First-principles data

## HF2⁻-induced Si–Si cleavage of Si(OH)3-SiH3 in water (cluster model for Si), 6 additional explicit water molecules, 1 M etchant, associative pathway, not the lowest path found
ωB97M-V/C-PCM//B3LYP-D4 results
remark: this method missed its lab check
ΔG‡ at 25 °C (maximum rise in G from the reactants or any prior minimum): 69.6 kJ mol⁻¹

## NH2O⁻-induced Si–Si cleavage of Si(SiH3)2(OH)-SiH3 in water (cluster model for Si), microsolvated by 3 extra waters, 1 mol/L etchant, associative route
r2SCAN-D4/SMD//B3LYP-D4 results
remark: this method missed its lab check
ΔG‡ at 25 °C (maximum rise in G from the reactants or any prior minimum): 52.1 kJ mol⁻¹
log10 of the Eyring rate constant per bond (s⁻¹) at 25 °C and 1 M etchant: 3.7

## cleavage of the Si–H bond in Si(SiH3)(OH)2-H (Si cluster model) by aqueous OH⁻, 3 additional explicit water molecules, 1 M etchant, associative pathway, not the lowest path found
ωB97M-V/C-PCM//B3LYP-D4 results
remark: this method missed its lab check
ΔG‡ at 25 °C (maximum rise in G from the reactants or any prior minimum): 39.0 kJ mol⁻¹

## the aqueous cleavage of the Ge-Ge bond of Ge(GeH3)F2-GeH3 (a cluster model of germanium) by HF2⁻, 3 further explicit waters, etchant at 1 mol/L, associative path
PBE0-D3(BJ)/SMD//B3LYP-D4 results
remark: this method missed its lab check; the vibrations don't confirm a saddle; B3LYP-D4 and ωB97M-V disagree, so the saddle may be misplaced; ωB97M-V's barriers for Ge and SiGe are far above those from measured etch rates
ΔG‡ at 25 °C (maximum rise in G from the reactants or any prior minimum): 138.9 kJ mol⁻¹
log10 of the Eyring rate constant per bond (s⁻¹) at 25 °C and 1 M etchant: -11.5

## the aqueous cleavage of the Ge-O bond of Ge(OH)3-OH by HF2⁻, 3 further explicit waters, etchant at 1 mol/L, associative path
ωB97M-V/C-PCM//B3LYP-D4 results
remark: this method missed its lab check
ΔG‡ at 25 °C (maximum rise in G from the reactants or any prior minimum): 18.9 kJ mol⁻¹
log10 of the Eyring rate constant per bond (s⁻¹) at 25 °C and 1 M etchant: 9.5

## aqueous Si(OSiH3)F2-OSiH3 + HCl reaction (Si–O cleavage, SiO2 cluster model), extra explicit H2O: 3, etchant: 1 M and preassociated, path: direct, adduct-free, not the lowest found
ωB97M-V/C-PCM//B3LYP-D4 results
remark: this method missed its lab check
ΔG‡ at 25 °C (maximum rise in G from the reactants or any prior minimum): 94.0 kJ mol⁻¹

## the aqueous cleavage of the In-As bond of In(OH)2(H2O)-AsH2 (a cluster model of InAs) by OH⁻, 3 further explicit waters, etchant at 1 mol/L, hydrolysis
LC-ωPBE-D3(BJ)/SMD//B3LYP-D4 results
remark: this method missed its lab check; the metal has fewer neighbors than in many solids, so may react far more easily than its film; the metal may hold too few waters; ωB97M-V's barriers on metals are below measured ones
ΔG‡ at 25 °C (maximum rise in G from the reactants or any prior minimum): 107.7 kJ mol⁻¹
log10 of the Eyring rate constant per bond (s⁻¹) at 25 °C and 1 M etchant: -6.1

## aqueous cleavage of the Ga-O bond of Ga(OH)2(H2O)-OZn(OH)(H2O)2 (a cluster model of an oxide of In, Ga, Zn or Sn, such as IGZO or ITO) by oxalic acid, 3 additional explicit H₂O, etchant at 1 mol L⁻¹, path starting with binding of the new group at the metal center
PBE0-D3(BJ)/SMD//B3LYP-D4 results
remark: this method missed its lab check; rough, as its top isn't a saddle; the metal has fewer neighbors than in many solids, so may react far more easily than its film; the metal may hold too few waters; ωB97M-V's barriers on metals are below measured ones; forms with a further bridge, which can be much lower, were left out
ΔG‡ at 25 °C (maximum rise in G from the reactants or any prior minimum): 36.0 kJ mol⁻¹
log10 of the Eyring rate constant per bond (s⁻¹) at 25 °C and 1 M etchant: 6.5

## the aqueous cleavage of the In-O bond of In(OH)2(H2O)-OSn(OH)3 (a cluster model of an oxide of In, Ga, Zn or Sn, such as IGZO or ITO) by HCl, 3 further explicit waters, etchant at 1 mol/L, its parts already together, a path on which the metal first binds the new group
ωB97M-V/SMD//B3LYP-D4 results
remark: this method missed its lab check; the metal has fewer neighbors than in many solids, so may react far more easily than its film; the metal may hold too few waters; ωB97M-V's barriers on metals are below measured ones; forms with a further bridge, which can be much lower, were left out
ΔG‡ at 25 °C (maximum rise in G from the reactants or any prior minimum): 46.6 kJ mol⁻¹
log10 of the per-bond transition state theory rate in s⁻¹ at 25 °C with 1 M preformed etchant complex: 4.6

## aqueous cleavage of the Si-O bond of Si(OH)3-OCH3 (a cluster model of deposited SiO2) by water, associative reaction in pure water with 3 more waters included explicitly
PBE0-D3(BJ)/SMD//B3LYP-D4 results
remark: this method missed its lab check
ΔG‡ at 25 °C (maximum rise in G from the reactants or any prior minimum): 84.0 kJ mol⁻¹
log10 of the per-bond transition state theory rate in s⁻¹ at 25 °C in pure H2O: -1.9

## the aqueous cleavage of the In-Sb bond of InCl2(H2O)-SbH2 (a cluster model of InSb) by acid hydrolysis with H3O⁺, 3 further explicit waters, etchant at 1 mol/L, hydrolysis
ωB97M-V/C-PCM//B3LYP-D4 results
remark: this method missed its lab check; the metal has fewer neighbors than in many solids, so may react far more easily than its film; the metal may hold too few waters; ωB97M-V's barriers on metals are below measured ones
ΔG‡ at 25 °C (maximum rise in G from the reactants or any prior minimum): 125.2 kJ mol⁻¹
log10 of the Eyring rate constant per bond (s⁻¹) at 25 °C and 1 M etchant: -9.1

## the aqueous cleavage of the Si-N bond of Si(NH2)2F-NHSiH3 (a cluster model of silicon nitride) by OH⁻, 2 further explicit waters, etchant at 1 mol/L, associative path
LC-ωPBE-D3(BJ)/SMD//B3LYP-D4 results
remark: this method missed its lab check; ωB97M-V's Si-N barriers are far below those from measured etch rates
ΔG‡ at 25 °C (maximum rise in G from the reactants or any prior minimum): 57.3 kJ mol⁻¹
log10 of the Eyring rate constant per bond (s⁻¹) at 25 °C and 1 M etchant: 2.8

## silicon nitride wet-etch step in which aqueous F⁻ with NH4⁺ breaks the Si-N bond of the model cluster Si(NH2)3-N(SiH3)2, associative route in 1 M pre-associated etchant with 3 extra explicit solvent waters, an alternative to the lowest-lying route located
ωB97M-V/C-PCM//B3LYP-D4 results
remark: this method missed its lab check; ωB97M-V's Si-N barriers are far below those from measured etch rates
ΔG‡ at 25 °C (maximum rise in G from the reactants or any prior minimum): 89.0 kJ mol⁻¹

## the aqueous cleavage of the Si-Si bond of Si(AsH2)(SiH3)(OH)-SiH3 (a cluster model of silicon with arsenic) by water, 3 further explicit waters, in pure water, an alternative to the lowest path found, associative path
ωB97M-V/SMD//B3LYP-D4 results
remark: this method missed its lab check
ΔG‡ at 25 °C (maximum rise in G from the reactants or any prior minimum): 109.5 kJ mol⁻¹

## breaking of the Ge-Si bond in a cluster model of SiGe, GeH3-SiH3, on reaction with HF2⁻ in the aqueous phase, 1 M etchant, +3 explicit H2O, direct reaction, no adduct formed
LC-ωPBE-D3(BJ)/SMD//B3LYP-D4 results
remark: this method missed its lab check; ωB97M-V's barriers for Ge and SiGe are far above those from measured etch rates
ΔG‡ at 25 °C (maximum rise in G from the reactants or any prior minimum): 175.8 kJ mol⁻¹
log10 of the Eyring rate constant per bond (s⁻¹) at 25 °C and 1 M etchant: -18.0

## the aqueous cleavage of the Si-Si bond of Si(GeH3)2(OH)-SiH3 (a cluster model of SiGe) by HF, 3 further explicit waters, etchant at 1 mol/L, associative path
ωB97M-V/C-PCM//B3LYP-D4 results
remark: this method missed its lab check
ΔG‡ at 25 °C (maximum rise in G from the reactants or any prior minimum): 109.1 kJ mol⁻¹
log10 of the Eyring rate constant per bond (s⁻¹) at 25 °C and 1 M etchant: -6.3

## Si–Si bond-breaking reaction of NH4⁺/F⁻ with Si(SiH3)2(OH)-SiH3, a cluster model for silicon, in water, extra explicit H2O: 3, etchant: 1 M and preassociated, path: direct, adduct-free, not the lowest found
r2SCAN-D4/SMD//B3LYP-D4 results
remark: this method missed its lab check; rough, as a constrained structure stands in for a saddle
ΔG‡ at 25 °C (maximum rise in G from the reactants or any prior minimum): 84.4 kJ mol⁻¹

## aqueous cleavage of the Si-O bond of Si(OH)3-OB(OH)3⁻ (a cluster model of borosilicate glass) by acid hydrolysis with H3O⁺, microsolvated by 3 extra waters, 1 mol/L etchant, associative route
ωB97M-V/C-PCM//B3LYP-D4 results
remark: this method missed its lab check
ΔG‡ at 25 °C (maximum rise in G from the reactants or any prior minimum): 67.0 kJ mol⁻¹
log10 of the Eyring rate constant per bond (s⁻¹) at 25 °C and 1 M etchant: 1.1

## aqueous cleavage of the Ga-O bond of [Ga(OH)3-OSi(OH)3]⁻ (a cluster model of a silicate of Ga) by H2O2 (keeping its O-O bond), 3 additional explicit H₂O, etchant at 1 mol L⁻¹, path starting with binding of the new group at the metal center
LC-ωPBE-D3(BJ)/SMD//B3LYP-D4 results
remark: this method missed its lab check; the metal has fewer neighbors than in many solids, so may react far more easily than its film; the metal may hold too few waters; ωB97M-V's barriers on metals are below measured ones; forms with a further bridge, which can be much lower, were left out
ΔG‡ at 25 °C (maximum rise in G from the reactants or any prior minimum): 67.9 kJ mol⁻¹
log10 of the Eyring rate constant per bond (s⁻¹) at 25 °C and 1 M etchant: 0.9

## Ti-N bond-breaking reaction in wet etching of an oxidized titanium nitride surface (modeled as the cluster Ti(OH)3-NH2) by aqueous HCl, extra explicit H2O: 3, etchant: 1 mol/L, preassociated, pathway: metal binds incoming ligand first
r2SCAN-D4/SMD//B3LYP-D4 results
remark: this method missed its lab check; a lower path may exist; the metal has fewer neighbors than in many solids, so may react far more easily than its film; the metal may hold too few waters; ωB97M-V's barriers on metals are below measured ones
ΔG‡ at 25 °C (maximum rise in G from the reactants or any prior minimum): 107.3 kJ mol⁻¹
log10 of the per-bond transition state theory rate in s⁻¹ at 25 °C with 1 M preformed etchant complex: -6.0

## aqueous Ge–S oxidation reaction between Br2 and the GeH2(OH)–SGeH3 molecular cluster model of GeS2, reactants plus 3 explicit H2O, etchant conc. 1 M, multistep oxidative route
r2SCAN-D4/SMD//B3LYP-D4 results
remark: this method missed its lab check; the vibrations don't confirm a saddle; B3LYP-D4 and ωB97M-V disagree, so the saddle may be misplaced
ΔG‡ at 25 °C (maximum rise in G from the reactants or any prior minimum): 32.7 kJ mol⁻¹
log10 of the Eyring rate constant per bond (s⁻¹) at 25 °C and 1 M etchant: 7.1

## Si-Si scission by HF(aq) (Si model cluster: SiH(OH)2-SiH3), 3 additional explicit water molecules, 1 M etchant, associative pathway, not the lowest path found
ωB97M-V/C-PCM//B3LYP-D4 results
remark: this method missed its lab check
ΔG‡ at 25 °C (maximum rise in G from the reactants or any prior minimum): 89.9 kJ mol⁻¹

## aqueous cleavage of the Si-O bond of Si(CH=CH2)(OH)2-OSiH3 (a cluster model of a low-k film or a silane's monolayer) by F⁻, microsolvated by 3 extra waters, 1 mol/L etchant, associative route
r2SCAN-D4/SMD//B3LYP-D4 results
remark: this method missed its lab check
ΔG‡ at 25 °C (maximum rise in G from the reactants or any prior minimum): 50.4 kJ mol⁻¹
log10 of the Eyring rate constant per bond (s⁻¹) at 25 °C and 1 M etchant: 4.0

## splitting of the Si–H bond of the silicon-mimicking cluster SiH(SiH3)2-H by a water molecule with H3PO4 assisting in aqueous media, 1 M etchant, +3 explicit H2O, direct reaction, no adduct formed
PBE0-D3(BJ)/SMD//B3LYP-D4 results
remark: this method missed its lab check
ΔG‡ at 25 °C (maximum rise in G from the reactants or any prior minimum): 122.1 kJ mol⁻¹
log10 of the Eyring rate constant per bond (s⁻¹) at 25 °C and 1 M etchant: -8.6